Computed values

hexagonal KLuS2 (space group P63/mmc, No. 194) by hybrid DFT (HSE06) → theoretical lowest direct bandgap 4.262 eV, reciprocal of the direction-averaged inverse hole effective mass 0.605 m_e
monoclinic S (space group P21/c, No. 14), +2% biaxial strain in the (010) plane by DFT (LDA) → theoretical lowest direct bandgap 2.281 eV
rock-salt KBr (space group Fm-3m), +3% uniaxial strain along [111] by hybrid DFT (HSE06) → theoretical lowest direct bandgap 5.479 eV; vs experimental value: unstrained KBr (rock salt, Fm-3m): band gap 7.4 eV (mostly low-temperature values)
triclinic ICl3 (space group P-1, No. 2), at 1 GPa by HSE06+D3 → theoretical lowest direct bandgap 2.824 eV, reciprocal of the direction-averaged inverse hole effective mass 1.941 m_e
monoclinic ZrS3 (space group P21/m, No. 11) by r2SCAN+D3(BJ) → theoretical lowest direct bandgap 1.554 eV; vs experimental value: smallest direct gap 2.57 eV (ZrSe3 type, single crystal, E perpendicular to b, optical absorption)
rhombohedral Sr2TiPbO6 (space group R3, No. 146), on the lattice of Sr2ZrPbO6 by DFT (r2SCAN) → theoretical lowest direct bandgap 1.886 eV
CdHgZn4Te6 (space group P3m1) by GW (G0W0 from r2SCAN) → theoretical lowest direct bandgap 1.334 eV
rhombohedral LaOF by QSGW → theoretical lowest direct bandgap 7.456 eV
orthorhombic C4H11NO2Te (space group Pmn21, No. 31) by GW (G0W0 from HSE06) → theoretical lowest direct bandgap 6.155 eV
trigonal Hg2Be4Se3Te3 (space group P3m1, No. 156) by evGW@r2SCAN → theoretical lowest direct bandgap 0.828 eV
orthorhombic Cs2K4I5Br (space group Amm2, No. 38), +3.6% shear strain between [001] and [010] by HISS+SOC → theoretical lowest direct bandgap 4.830 eV, reciprocal of the direction-averaged inverse hole effective mass 1.032 m_e, E(ε) − E(0) 0.493 meV atom⁻¹, σ_shear 0.107 GPa
hexagonal BaSe (space group P63mc, No. 186) by DFT (r2SCAN) → theoretical lowest direct bandgap 2.702 eV; vs experimental value: BaSe (phase not stated): smallest direct gap 3.66 eV (2 K, at X)